amorphous Si2N2O with surface coverages of 1.7 nm⁻² for NH2, 3.4 nm⁻² for OH and 3.4 nm⁻² for NH, reaction O-H* + AsH3 → O-AsH2* + H2, A = 1.18 nm² per cell by r2SCAN+rVV10 (remark: one patch of a glass that a learned potential made; the slab has a lower form) -> Bader charge of the reacting O atom at the transition state -1.41 e, Bader charge of the reacting As atom at the transition state 1.06 e
reaction Ta(CH3)3Cl2* + AlH2* → Ta(CH3)3Cl* + AlH2Cl* on the Al-terminated Al3Ta(110) surface by harmonic transition-state theory on r2SCAN+rVV10//rev-vdW-DF2 (remark: the same calculation in rev-vdW-DF2 missed its lab check on barriers; an adsorbed state has a lower form, perhaps behind a barrier; the path may rise further; only an estimate, as no saddle converged) -> log10 k_fwd (s⁻¹ per site, unit coverages) at 200 °C 9.1, log10 k_fwd (s⁻¹ per site, unit coverages) at 300 °C 9.4, log10 k_fwd (s⁻¹ per site, unit coverages) at 400 °C 9.6
H absorbed interstitially just under the (111) surface of Rh, weakest-bound H at 14.2 atoms/nm² (8/cell), most stable subsurface site at depth ≤ 2.15 Å, others still adsorbed by BEEF-vdW on rescaled rev-vdW-DF2 geometries (remark: the same calculation in rev-vdW-DF2 missed its lab check on pure metals) -> relative energy vs. surface H 0.60 eV
the gas-phase reaction SiH3I → SiH3 + I by a collision-limit estimate on ωB97M-V//PBE0-D3(BJ) with Lindemann falloff (remark: not checked against measurements) -> log10(k_max / s⁻¹) at 300 °C in 100 Pa N2, with k_max an upper bound on the rate constant -13.9
gaseous RuCl2(OH)⁺, triplet, cation of: dichloro(hydroxo)ruthenium by r2SCAN-D4//ωB97X-D3(BJ) -> Eel(quintet) − Eel(triplet) 0.27 eV
hydrogen-terminated 4H-SiC (000-1) with bilayer-height steps, reaction SiH2(g) + H* → SiH3* (insertion in a surface bond) at a surface Si atom at a step's edge, A = 2.62 nm² per surface cell by transition-state theory on ωB97M-V//r2SCAN+rVV10 (remark: not checked against measurements) -> log10 of the rate constant in s⁻¹ from the adsorbed state at 1100 °C 11.4, log10 of the rate constant in s⁻¹ from the adsorbed state at 1350 °C 11.6, log10 of the rate constant in s⁻¹ from the adsorbed state at 1600 °C 11.8
silicon nitride (Si3N4) (space group P63/m), (10-10) cleavage through a layer of interstitial H, β-Si3N4 structure, H areal density 9.06 nm⁻² (2 per primitive 2D cell), charge-neutral cell, cleaved at an interlayer spacing of 1.24 Å, both surfaces Si-terminated by r2SCAN+rVV10 on r2SCAN geometries (remark: not checked against measurements) -> change in rigid work of separation per H atom relative to the pure crystal -2.62 eV, ideal cleavage strength (rigid separation, estimated at the opening where the r2SCAN stress peaks) 29.0 GPa, estimated change in peak cohesive stress (σ_max − σ_max,pure)/σ_max,pure at the r2SCAN peak-traction opening -49.6 %
CN overlayer on tetragonal MoSi2(112) with Si termination, in-plane cell area 1.24 nm² by RPBE//rev-vdW-DF2 (remark: not checked against measurements; the surface itself rearranges) -> ΔEf per adsorbate at θ = 8.1 nm⁻² (ref. CH4(g), NH3(g), H2(g)) 3.20 eV, ΔEf per adsorbate at θ = 9.7 nm⁻² (ref. CH4(g), NH3(g), H2(g)) 3.28 eV